First-principles data

## AlH3I* + Cu* → AlH2I* + CuH* step on Al/Cu-terminated η2-phase CuAl(001) in the b < c < a axis setting
rev-vdW-DF2 results
remark: this method missed its lab check; the saddle is only one stage's, and another may be higher; DFT didn't follow the whole path
E_TS − E_IS, with the reactants adsorbed separately as the initial state: 0.61 eV

## bare Si(100) p(2x2) slab with tilted dimers, one impact of a neutral 25 eV Cl atom, incident at 90° to the surface plane, undeflected path 1.79 and 0.84 Å from Si atoms at the top and 1.4 Å below it, respectively, target temperature 0 K, depth increasing inward from the highest host atom
r²SCAN molecular dynamics results
remark: one trajectory, not a mean
projectile d_NN (t = 0.8 fs): 3.76 Å
projectile d_NN (t = 6.1 fs): 3.22 Å
projectile d_NN (t = 11.3 fs): 2.70 Å
projectile d_NN (t = 16.5 fs): 2.24 Å
projectile d_NN (t = 21.6 fs): 1.87 Å
projectile d_NN (t = 27.2 fs): 1.77 Å

## TiN(111)–Hf0.5Zr0.5O2–TiN(111) sandwich structure with Hf0.5Zr0.5O2 in the orthorhombic phase, Ti atom (bonded to 2 O at 1.97 to 2.21 Å, 3 N at 1.99 to 2.10 Å and 1 F at 2.22 Å; bonded to the added F; in the electrode's outer plane that the polarization points towards) at interstitial F (1.1 Å outside the electrode's outer plane that the polarization points towards) in a stack
r²SCAN results
remark: one small model of the interface; the stack's own moments are left out
Ti Bader charge (ground state): 1.78 e

## SiH2I2 adsorbed on the CH3-precovered Si-terminated TaSi2(10-12) surface (7.9 CH3/nm²), simulation cell of 1.53 nm² in the surface plane
optB88-vdW//rev-vdW-DF2 results
remark: the same calculation in rev-vdW-DF2 missed its lab check on clean surfaces; the surface itself rearranges; an adsorbed state may be short-lived; it may split as it lands; the layer has a lower arrangement that the search missed
surface binding energy of the adsorbate, E_b (negative if bound): -0.54 eV

## amorphous phase of In-Ga-Zn-O with 3:1:1 cation stoichiometry, O atom (bonded to 2 In and 1 Ga; 3.96 Å from the defect) at an O vacancy with one H 2.1 Å away (charge -1; as H on metal; the missing O was bonded to 1 In and 3 Zn; the metals nearest to the vacant site are Zn at 1.6 Å, Zn at 1.9 Å, In at 2.0 Å, Zn at 2.7 Å and Zn at 3.3 Å)
r²SCAN results
remark: not checked against measurements; a learned potential made the glass; it may ionize in a larger cell; metals trap two of the electrons, and in HSE06 such forms are almost never as stable as charge +1; without the cell's charged background, about 0.2 eV higher per unit of positive charge; with the core hole its sign may differ
ΔE_B(O 1s, initial state) with respect to the pristine-film O average: -0.11 eV
initial-state oxygen 1s core-electron binding energy minus that of the same atom without the defect: -0.05 eV

## Si2N2O, recoiling Si atom, sinoite structure with axes ordered c < b < a, struck atom with 3 N and 1 O neighbours, 200-atom supercell at 0 K, kicked along [-1 -0.34 0.94], 36° from pointing at a bonded neighbour, on a path that misses the N atom 3.8 Å ahead by 0.9 Å, one trajectory after a 32.6 eV recoil
r²SCAN molecular dynamics results
number of N lattice sites left unoccupied: 0.00
number of O lattice sites left unoccupied: 0.00
number of Si lattice sites left unoccupied: 1
number of surviving interstitials, off-site atoms and antisites: 1
number of atoms relocated to another lattice site of their own species: 0.00
final PKA displacement: 4.9 Å

## perovskite cell of 8 SrTiO3 units with 6 of its strontium atoms replaced by lead, single quasirandom supercell, fully relaxed at zero pressure, P4mm phase, pseudocubic lattice parameters a ≤ b ≤ c
GGA-PBEsol results
remark: the same calculation in PBEsol on the r2SCAN+rVV10 structure missed its lab check
ε_∞,aa: 7.07
ε_∞ along b: 7.07
high-frequency dielectric constant along c: 6.47

## amorphous indium-zinc oxide (1:3 In:Zn), O atom (neighbours In at 2.16 Å (which has 5 O), In at 2.21 Å (5 O), In at 2.32 Å (5 O), Zn at 2.48 Å (5 O); 1.65 Å from the defect) at an O vacancy (charge +2; the missing O was bonded to 3 In and 1 Zn; nearest metals In at 2.0 Å, Zn at 2.3 Å, In at 2.4 Å, In at 2.7 Å and In at 3.5 Å)
HSE06 on r²SCAN geometries results
remark: such values missed their lab check; a learned potential made the glass; includes a lasting rearrangement of the glass
¹⁷O NMR quadrupolar coupling parameter C_Q: -2.39 MHz
quadrupolar asymmetry parameter η_Q: 0.23

## the aqueous cleavage of the Si-O bond of Si(OSiH3)(OH)2-OSiH3 (a cluster model of SiO2) by F⁻, 4 further explicit waters, etchant at 1 mol/L, associative path
ωB97M-V/SMD//B3LYP-D4 results
remark: this method missed its lab check
maximum Gibbs energy rise from the reactants or any minimum to a later transition state at 25 °C: 59.4 kJ mol⁻¹
log10(k_Eyring/s⁻¹) per bond at 25 °C with 1 mol/L etchant: 2.4
common logarithm of the per-bond second-order rate constant k_2 in L mol⁻¹ s⁻¹ (Eyring theory, 25 °C, infinite dilution): 2.4

## O vacancy with added H near the amorphous ZrO2/amorphous Al2O3 interface, a-Al2O3 side of interface 1, d = 0.1 Å
r²SCAN results
remark: one site in one model; the defect moves or rebonds away from this site; includes a wider rearrangement of the stack; not checked against measurements
binding energy of H relative to a free H atom (positive if bound), charge state +1 before and after binding: 2.30 eV

## gas-phase reaction Rh(OAc)3 → Rh(OAc)2 + OAc
a collision-limit estimate on CCSD(T)//PBE0-D3(BJ) results
remark: not checked against measurements; the program warned about an electronic state
common logarithm of an upper bound on the high-pressure-limit rate constant in s⁻¹ at 200 °C: -14.1
common logarithm of an upper bound on the high-pressure-limit rate constant in s⁻¹ at 300 °C: -8.1
common logarithm of an upper bound on the high-pressure-limit rate constant in s⁻¹ at 400 °C: -3.9

## otherwise H-covered Ge(001)-2×1, reaction AlCl3(g) → AlCl2* + Cl* (dissociative adsorption) at the two atoms of one dimer (bare Ge and bare Ge), 2.56 nm² cell
HSE06-D3(BJ)//r²SCAN+rVV10 with a ωB97M-V cluster correction results
remark: not checked against measurements
adsorption energy of the reactant before it reacts (negative values mean binding): -1.92 eV
overall reaction energy, from the separated reactants to the product: -1.50 eV

## bare β-Ga2O3(010), ordered monolayer of the sulfonic acid C6H6O3S (R-SO3H → RSO3* + H*, R = phenyl, H* on a surface anion), 4.37 molecules per nm², 3 per cell
optB88-vdW on rev-vdW-DF2 geometries results
remark: this kind of calculation missed its lab check; such changes were mostly too negative
ΔΦ (vacuum level shift, no band bending): -1.80 eV

## amorphous indium gallium zinc oxide (In:Ga:Zn = 2:1:3 in atomic ratio) with interstitial oxygen, at a site where it rests at charge 0 as a peroxide ion, with O bonded to Zn at 1.95 Å, Zn at 2.13 Å, In at 2.24 Å, and O bonded to Zn at 2.02 Å, Ga at 2.16 Å, Zn at 2.47 Å, Fermi level at the conduction band minimum, against ½O2
HSE06 (relaxed in HSE06) results
remark: a learned potential made the glass; not checked against measurements, and a related check on crystals missed; one site in one model
E_form, charge state -2: -0.89 eV

## polar orthorhombic (Pca21) HfO2 with Gd on 12.5% of the cation sites, Si on 6.25% of the cation sites and compensating vacancies on 3.12% of the O sites, stress-free, one quasi-random Hf26Gd4Si2O62 cell, uniform polarization reversal with oxygen crossing the cation planes, through Pbcm
HSE06 on r²SCAN+rVV10 geometries results
remark: the polar phase is strongly distorted; 4f levels left out
theoretical energy band gap (at the transition state): 5.2 eV

## cyclo[CCHCHCHCHCH] adsorbed on Si-terminated tetragonal WSi2(112) precovered with 14.5 Si per nm², simulation cell of 1.24 nm² in the surface plane
rev-vdW-DF2 results
remark: this method missed its lab check on clean surfaces; the surface itself rearranges; the layer rearranges into a lower form than its reference; the search may have missed a lower arrangement of the layer
ΔE_f [CH4(g)/H2(g) reference]: 5.56 eV
E_ads − E_ads(clean surface), positive if weaker: -0.08 eV

## reaction Sc(MeCp)3(g) + SiH3N(CH3)2(g) → ScSi(s) + 3 cyclo[C(CH2)CHCHCHCH](g) + CH3NCH2(g) + 7/2 H2(g)
rev-vdW-DF2 results
remark: this method missed its lab check, putting depositions too far uphill
ΔE_rxn (electronic): 6.87 eV
thermodynamic driving force as ΔG of reaction at 200 °C, each gas at 1 bar: 2.56 eV
thermodynamic driving force as ΔG of reaction at 300 °C, each gas at 1 bar: 1.82 eV
thermodynamic driving force as ΔG of reaction at 400 °C, each gas at 1 bar: 1.07 eV

## complex formed between WOF4 and SiCl3 prior to the gas-phase abstraction yielding WOF3 and SiCl3F, multiplicity = 2
ωB97X-D3(BJ) results
W–F distance (bond broken in the reaction): 1.87 Å
Mayer bond order of the reaction's scissile W–F bond: 0.93
d(Si–F) for the bond formed by the reaction: 2.92 Å
bond order (Mayer) of the Si–F bond formed on going from reactants to products: 0.03

## bare SrO-terminated tetragonal SrTiO3(001) after adsorption of 2.5 HBr per nm², removal of one surface atom as H2O(g), lateral cell area of 1.21 nm²
HSE06//r²SCAN+rVV10 results
remark: not checked against measurements; an upper bound
minimum removal energy over the sites sampled, any ligands coming from the surface: 1.11 eV

## ZrAl3 in I4/mmm, D0₂₃, [100] uniaxial tensile stress, other stress components relaxed to zero
r²SCAN results
remark: not checked against measurements; in r2SCAN an instability sets in before the peak
ε_eng at peak tensile stress: 20 %

## Ni3Al in Pm-3m, randomly placed Ni vacancies, 12.0 per 100 lattice sites, or 16% of the Ni sites, begun with parallel moments
GGA-PBEsol results
remark: a cell changed shape, which a film might not allow
calculated density: 6.94 g/cm³
volume change relative to the perfect crystal with the same number of lattice sites (uncertainty at least 0.5 percentage points): -3.7 %

## aqueous-phase scission of the hafnium–oxygen bond in Hf(OH)3-OHf(OH)3 (a molecular model for HfO2) by HF, pathway with the entering group first bound to the metal, at 1 M etchant with 2 more explicit waters
PBE0-D3(BJ)/SMD//B3LYP-D4 results
remark: this method missed its lab check; the metal has fewer neighbors than in many solids, so may react far more easily than its film; the metal may hold too few waters; ωB97M-V's barriers on metals are below measured ones; forms with a further bridge, which can be much lower, were left out
maximum Gibbs energy rise from the reactants or any minimum to a later transition state at 25 °C: 44.3 kJ mol⁻¹
log10(k_Eyring/s⁻¹) per bond at 25 °C with 1 mol/L etchant: 5.0

## Al3Sc in Pm-3m, randomly placed Si atoms on Al sites, 2.9 per 100 lattice sites, or 4% of the Al sites
GGA-PBEsol results
calculated density: 3.11 g/cm³
volume change relative to the perfect crystal with the same number of lattice sites (uncertainty at least 0.5 percentage points): -0.8 %

## monoclinic ZrO2, complex formed by a Si dopant on a Zr site and a Cl dopant on an O site, charge -1, on the O site with 3 Zr at 2.05 to 2.16 Å, atom: Cl with 4 Zr at 2.55 to 3.13 Å, 1 Si at 2.68 Å and 9 O at 2.78 to 3.09 Å, part of the defect
HSE06 ΔSCF on r²SCAN geometries results
remark: such values missed their lab check, which had only other elements
Cl 2p binding energy minus that of chlorine substituting for oxygen in charge state +1: -1.27 eV